Simulation summary

With DFT (r2SCAN), we obtain for cubic V6PdSn [Pm-3] an absorptive part of the interband relative permittivity at 3 eV of 17 and an absorptive part of the interband relative permittivity at 5 eV of 8.6. With DFT (r2SCAN), we obtain for Ru5Si3 [P63/mcm] an absorptive part of the interband relative permittivity at 0.5 eV of 50, an absorptive part of the interband relative permittivity at 0.75 eV of 49, an absorptive part of the interband relative permittivity at 1 eV of 41, an absorptive part of the interband relative permittivity at 1.25 eV of 32, an absorptive part of the interband relative permittivity at 1.5 eV of 27 and an absorptive part of the interband relative permittivity at 2 eV of 22. Calculations on SrAuZn11 [C2/m] with DFT (r2SCAN) yield an absorptive part of the interband relative permittivity at 0.5 eV of 118, an absorptive part of the interband relative permittivity at 0.75 eV of 71, an absorptive part of the interband relative permittivity at 1 eV of 49, an absorptive part of the interband relative permittivity at 1.25 eV of 36, an absorptive part of the interband relative permittivity at 1.5 eV of 32 and an absorptive part of the interband relative permittivity at 2 eV of 25. With r2SCAN+rVV10, we obtain for monoclinic Ba2BiTe4 [C2/m] an absorptive part of the interband relative permittivity at 3 eV of 7.0 and an absorptive part of the interband relative permittivity at 5 eV of 7.2. With DFT (r2SCAN), we obtain for orthorhombic Y2GaAlGe [Pmmn] an absorptive part of the interband relative permittivity at 0.5 eV of 44, an absorptive part of the interband relative permittivity at 0.75 eV of 42, an absorptive part of the interband relative permittivity at 1 eV of 25, an absorptive part of the interband relative permittivity at 1.25 eV of 25, an absorptive part of the interband relative permittivity at 1.5 eV of 22 and an absorptive part of the interband relative permittivity at 2 eV of 15. Calculations on orthorhombic La3PtAg2 [Cmmm] with DFT (r2SCAN) yield an absorptive part of the interband relative permittivity at 3 eV of 7.6 and an absorptive part of the interband relative permittivity at 5 eV of 7.3. Calculations on trigonal Zr3TiAs2P2 [P3m1] with DFT (r2SCAN) yield an absorptive part of the interband relative permittivity at 3 eV of 13 and an absorptive part of the interband relative permittivity at 5 eV of 9.0. With DFT (r2SCAN), we obtain for cubic NbMnRuSn [F-43m] an absorptive part of the interband relative permittivity at 0.5 eV of 56, an absorptive part of the interband relative permittivity at 0.75 eV of 30, an absorptive part of the interband relative permittivity at 1 eV of 25, an absorptive part of the interband relative permittivity at 1.25 eV of 26, an absorptive part of the interband relative permittivity at 1.5 eV of 22 and an absorptive part of the interband relative permittivity at 2 eV of 22. With DFT (r2SCAN), we obtain for orthorhombic YRuB2 [Pnma] an absorptive part of the interband relative permittivity at 0.5 eV of 43, an absorptive part of the interband relative permittivity at 0.75 eV of 21, an absorptive part of the interband relative permittivity at 1 eV of 18, an absorptive part of the interband relative permittivity at 1.25 eV of 19, an absorptive part of the interband relative permittivity at 1.5 eV of 24 and an absorptive part of the interband relative permittivity at 2 eV of 23. With DFT (r2SCAN), we obtain for LaAuAl [Imm2] an absorptive part of the interband relative permittivity at 3 eV of 9.5 and an absorptive part of the interband relative permittivity at 5 eV of 7.5. With DFT (r2SCAN), we obtain for cubic NiGaGe [F-43m] an absorptive part of the interband relative permittivity at 3 eV of 15 and an absorptive part of the interband relative permittivity at 5 eV of 10. With DFT (r2SCAN), we obtain for tetragonal Sc4Ni5Al [P4/mmm] an absorptive part of the interband relative permittivity at 3 eV of 12 and an absorptive part of the interband relative permittivity at 5 eV of 10.